Computed values

LDA run on AlN/GaN gated with TiC (strain = −2%, barrier thickness = 11 ML, In in channel layer no. 3) (remark: planes in order from the GaN) finished: sheet carrier concentration = 12.3 10¹²/cm², mean value of the barrier height = 2.49 eV, smallest out-of-plane buckling of a nitride atomic layer = 0.58 angstrom, two-dimensional electron gas (2DEG) depth = 5.64 angstrom, subband energy separation = 1.15 eV
PBE run on TiN/13 ML AlN/GaN at +0% strain with In in channel monolayer 3 (remark: planes in order from the GaN) finished: sheet carrier concentration = 29.2 10¹²/cm², mean value of the barrier height = 1.77 eV, smallest out-of-plane buckling of a nitride atomic layer = 0.57 angstrom, two-dimensional electron gas (2DEG) depth = 5.78 angstrom, subband energy separation = 0.969 eV
PBEsol run on AlN/GaN gated with NbC (strain = −2.4%, barrier thickness = 11 ML, In in channel layer no. 3) (remark: planes in order from the GaN) finished: sheet carrier concentration = 18.9 10¹²/cm², mean value of the barrier height = 2.12 eV, smallest out-of-plane buckling of a nitride atomic layer = 0.60 angstrom, two-dimensional electron gas (2DEG) depth = 5.76 angstrom, subband energy separation = 1.18 eV
PBEsol run on Ti on nitride planes Al·Al·Al·Ga·Al·Al·Al on GaN at −2.15% strain, In in channel plane 2 (remark: planes in order from the GaN) finished: sheet carrier concentration = 19.4 10¹²/cm², mean value of the barrier height = 1.37 eV, smallest out-of-plane buckling of a nitride atomic layer = 0.60 angstrom, two-dimensional electron gas (2DEG) depth = 3.62 angstrom